DFT results

TaNi2Ru (space group Cmcm), (001) surface by DFT (r2SCAN) → work function 5.0 eV
ErSbO4 (space group P-1) by the study of doping limits (r2SCAN, against HSE06's band edges) → n-type doping limit below the conduction-band bottom 0.05 eV, p-type doping limit above the valence-band top 1.66 eV
Ag2SiTe2Se (space group Cmc21) by hybrid DFT (HSE06) → theoretical band gap 1.1 eV
Pb15SnO16 (space group Cm) by HSE06+D3 → theoretical band gap with spin-orbit coupling 2.38 eV, density 9.84 g/cm³, energy above competing phases 37 meV/atom